First-principles data

According to transition-state theory on rev-vdW-DF2 on r²SCAN+rVV10 geometries, a pristine freestanding hexagonal SiO2 bilayer with one HCl molecule on it (remark: not checked against measurements; rough, by a factor of ten or more; no tunnelling) has a log10 of the rate of crossing the barrier through the sheet in s⁻¹ (per opening, from the gas at 1 bar, 25 °C) of -19.7 and a log10 of the rate of crossing the barrier through the sheet in s⁻¹ (per opening, from the gas at 1 bar, 400 °C) of -5.9.
At the transition-state theory on HSE06-D3(BJ) on r²SCAN+rVV10 geometries level, H2S/h-BN (single molecule, free-standing monolayer, vacancy of one N and its three neighbours, 6 rim atoms replaced by O) (remark: not checked against measurements; rough, by a factor of ten or more; no tunnelling) shows a log10 of the rate of crossing the barrier through the sheet in s⁻¹ (per opening, from the gas at 1 bar, 25 °C) of -36.4 and a log10 of the rate of crossing the barrier through the sheet in s⁻¹ (per opening, from the gas at 1 bar, 400 °C) of -13.8.
According to transition-state theory on HSE06-D3(BJ) on r²SCAN+rVV10 geometries, one Cl atom on free-standing graphene with a six-atom hole (one ring) whose 6 rim atoms each carry one H (remark: not checked against measurements; rough, by a factor of ten or more; no tunnelling) has a log10 of the rate of crossing the barrier through the sheet in s⁻¹ (from where it lands, 25 °C) of -16.0 and a log10 of the rate of crossing the barrier through the sheet in s⁻¹ (from where it lands, 400 °C) of -0.6.
According to transition-state theory on RPBE-D3(0) on r²SCAN+rVV10 geometries, a single NH3 molecule on a suspended graphene membrane with a nanopore left by one missing six-membered ring and 6 nitrogen atoms replacing the rim carbons (remark: not checked against measurements; rough, by a factor of ten or more; no tunnelling) has a log10 of the rate of crossing the barrier through the sheet in s⁻¹ (per opening, from the gas at 1 bar, 25 °C) of 0.7 and a log10 of the rate of crossing the barrier through the sheet in s⁻¹ (per opening, from the gas at 1 bar, 400 °C) of 3.1.
According to transition-state theory on r²SCAN+rVV10, one Se atom on free-standing monolayer h-BN with a divacancy (remark: not checked against measurements; bonds of the sheet break open; only between two bound sites, not for getting free; leaving the opening costs more; rough, by a factor of ten or more; no tunnelling) has a log10 of the rate of crossing the barrier through the sheet in s⁻¹ (from where it lands, 25 °C) of 6.1, a log10 of the prefactor for crossing the barrier through the sheet in s⁻¹ (from where it lands, 25 °C) of 12.5, a log10 of the rate of crossing the barrier through the sheet in s⁻¹ (from where it lands, 400 °C) of 9.7 and a log10 of the prefactor for crossing the barrier through the sheet in s⁻¹ (from where it lands, 400 °C) of 12.5.
At the transition-state theory on HSE06-D3(BJ) on r²SCAN+rVV10 geometries level, one Ar atom on free-standing monolayer h-BN with a triangular nine-atom hole (six B and three N) whose 9 rim atoms each carry one H (remark: not checked against measurements; rough, by a factor of ten or more; no tunnelling) shows a log10 of the rate of crossing the barrier through the sheet in s⁻¹ (per opening, from the gas at 1 bar, 25 °C) of 4.4 and a log10 of the rate of crossing the barrier through the sheet in s⁻¹ (per opening, from the gas at 1 bar, 400 °C) of 5.7.
According to transition-state theory on rev-vdW-DF2 on r²SCAN+rVV10 geometries, one Xe atom on free-standing monolayer h-BN with a triangular nine-atom hole (six B and three N) whose 9 rim atoms each carry one H (remark: not checked against measurements; rough, by a factor of ten or more; no tunnelling) has a log10 of the rate of crossing the barrier through the sheet in s⁻¹ (per opening, from the gas at 1 bar, 25 °C) of -0.3 and a log10 of the rate of crossing the barrier through the sheet in s⁻¹ (per opening, from the gas at 1 bar, 400 °C) of 3.3.
At the transition-state theory on RPBE-D3(0) on r²SCAN+rVV10 geometries level, Xe/graphene (single atom, free-standing sheet, C₆-ring vacancy with its 6 edge atoms replaced by O) (remark: not checked against measurements; rough, by a factor of ten or more; no tunnelling) shows a log10 of the rate of crossing the barrier through the sheet in s⁻¹ (per opening, from the gas at 1 bar, 25 °C) of -26.1 and a log10 of the rate of crossing the barrier through the sheet in s⁻¹ (per opening, from the gas at 1 bar, 400 °C) of -8.4.
At the transition-state theory on HSE06-D3(BJ) on r²SCAN+rVV10 geometries level, one He atom on free-standing pristine monolayer InSe (remark: not checked against measurements; rough, by a factor of ten or more; no tunnelling) shows a log10 of the rate of crossing the barrier through the sheet in s⁻¹ (per opening, from the gas at 1 bar, 25 °C) of -16.1 and a log10 of the rate of crossing the barrier through the sheet in s⁻¹ (per opening, from the gas at 1 bar, 400 °C) of -3.3.
At the transition-state theory on HSE06-D3(BJ) on r²SCAN+rVV10 geometries level, a single S atom on a pristine freestanding hexagonal SiO2 bilayer (remark: not checked against measurements; the atom probably desorbs more easily than it passes; rough, by a factor of ten or more; no tunnelling) shows a log10 of the rate of crossing the barrier through the sheet in s⁻¹ (from where it lands, 25 °C) of -1.8 and a log10 of the rate of crossing the barrier through the sheet in s⁻¹ (from where it lands, 400 °C) of 5.3.
At the transition-state theory on r²SCAN+rVV10 level, a single He atom on free-standing single-layer 1H-MoS2 with a monovacancy in the upper S plane (remark: not checked against measurements; rough, by a factor of ten or more; no tunnelling) shows a log10 of the rate of crossing the barrier through the sheet in s⁻¹ (per opening, from the gas at 1 bar, 25 °C) of -82.0, a log10 of the prefactor for crossing the barrier through the sheet in s⁻¹ (per opening, from the gas at 1 bar, 25 °C) of 5.5, a log10 of the rate of crossing the barrier through the sheet in s⁻¹ (per opening, from the gas at 1 bar, 400 °C) of -32.6 and a log10 of the prefactor for crossing the barrier through the sheet in s⁻¹ (per opening, from the gas at 1 bar, 400 °C) of 6.1.
At the transition-state theory on HSE06-D3(BJ) on r²SCAN+rVV10 geometries level, one He atom on free-standing pristine graphene (remark: not checked against measurements; rough, by a factor of ten or more; no tunnelling) shows a log10 of the rate of crossing the barrier through the sheet in s⁻¹ (per opening, from the gas at 1 bar, 25 °C) of -171.4 and a log10 of the rate of crossing the barrier through the sheet in s⁻¹ (per opening, from the gas at 1 bar, 400 °C) of -72.4.
At the transition-state theory on RPBE-D3(0) on r²SCAN+rVV10 geometries level, Kr/graphene (single atom, free-standing sheet, C₆-ring vacancy with its 6 edge atoms replaced by O) (remark: not checked against measurements; rough, by a factor of ten or more; no tunnelling) shows a log10 of the rate of crossing the barrier through the sheet in s⁻¹ (per opening, from the gas at 1 bar, 25 °C) of -11.3 and a log10 of the rate of crossing the barrier through the sheet in s⁻¹ (per opening, from the gas at 1 bar, 400 °C) of -1.7.
According to transition-state theory on RPBE-D3(0) on r²SCAN+rVV10 geometries, one Cl atom on free-standing pristine monolayer 1H-WS2 (remark: not checked against measurements; the atom probably desorbs more easily than it passes; rough, by a factor of ten or more; no tunnelling) has a log10 of the rate of crossing the barrier through the sheet in s⁻¹ (from where it lands, 25 °C) of -138.8 and a log10 of the rate of crossing the barrier through the sheet in s⁻¹ (from where it lands, 400 °C) of -55.5.
According to transition-state theory on rev-vdW-DF2 on r²SCAN+rVV10 geometries, one Ne atom on free-standing graphene with a six-atom hole (one ring) (remark: not checked against measurements; rough, by a factor of ten or more; no tunnelling) has a log10 of the rate of crossing the barrier through the sheet in s⁻¹ (per opening, from the gas at 1 bar, 25 °C) of 4.1 and a log10 of the rate of crossing the barrier through the sheet in s⁻¹ (per opening, from the gas at 1 bar, 400 °C) of 5.8.
According to transition-state theory on HSE06-D3(BJ) on r²SCAN+rVV10 geometries, one Ar atom on free-standing graphene with a 21.8° tilt boundary of pentagons and heptagons (remark: not checked against measurements; bonds of the sheet break open; rough, by a factor of ten or more; no tunnelling) has a log10 of the rate of crossing the barrier through the sheet in s⁻¹ (per opening, from the gas at 1 bar, 25 °C) of -260.9 and a log10 of the rate of crossing the barrier through the sheet in s⁻¹ (per opening, from the gas at 1 bar, 400 °C) of -112.5.
At the transition-state theory on r²SCAN+rVV10 level, He/h-BN (one atom on a free-standing monolayer with a single N vacancy) (the relaxed defect's two sides differ, and one is called the upper) (remark: not checked against measurements; rough, by a factor of ten or more; no tunnelling) shows a log10 of the rate of crossing the barrier through the sheet in s⁻¹ (per opening, from the gas at 1 bar, 25 °C) of -56.2, a log10 of the prefactor for crossing the barrier through the sheet in s⁻¹ (per opening, from the gas at 1 bar, 25 °C) of 5.5, a log10 of the rate of crossing the barrier through the sheet in s⁻¹ (per opening, from the gas at 1 bar, 400 °C) of -21.2 and a log10 of the prefactor for crossing the barrier through the sheet in s⁻¹ (per opening, from the gas at 1 bar, 400 °C) of 6.2.
At the transition-state theory on r²SCAN+rVV10 level, a single O atom on a pristine freestanding 1H-MoS2 monolayer (remark: not checked against measurements; bonds of the sheet break open; rough, by a factor of ten or more; no tunnelling) shows a log10 of the rate of crossing the barrier through the sheet in s⁻¹ (from where it lands, 25 °C) of -45.9, a log10 of the prefactor for crossing the barrier through the sheet in s⁻¹ (from where it lands, 25 °C) of 12.6, a log10 of the rate of crossing the barrier through the sheet in s⁻¹ (from where it lands, 400 °C) of -13.4 and a log10 of the prefactor for crossing the barrier through the sheet in s⁻¹ (from where it lands, 400 °C) of 12.5.
At the transition-state theory on RPBE-D3(0) on r²SCAN+rVV10 geometries level, one Kr atom on free-standing monolayer h-BN with a triangular nine-atom hole (six B and three N) whose 9 rim atoms each carry one H (remark: not checked against measurements; rough, by a factor of ten or more; no tunnelling) shows a log10 of the rate of crossing the barrier through the sheet in s⁻¹ (per opening, from the gas at 1 bar, 25 °C) of 3.7 and a log10 of the rate of crossing the barrier through the sheet in s⁻¹ (per opening, from the gas at 1 bar, 400 °C) of 5.2.
At the transition-state theory on r²SCAN+rVV10 level, one Br atom on free-standing pristine monolayer h-BN (remark: not checked against measurements; bonds of the sheet break open; the atom probably desorbs more easily than it passes; rough, by a factor of ten or more; no tunnelling) shows a log10 of the rate of crossing the barrier through the sheet in s⁻¹ (from where it lands, 25 °C) of -168.0, a log10 of the prefactor for crossing the barrier through the sheet in s⁻¹ (from where it lands, 25 °C) of 11.0, a log10 of the rate of crossing the barrier through the sheet in s⁻¹ (from where it lands, 400 °C) of -68.2 and a log10 of the prefactor for crossing the barrier through the sheet in s⁻¹ (from where it lands, 400 °C) of 11.1.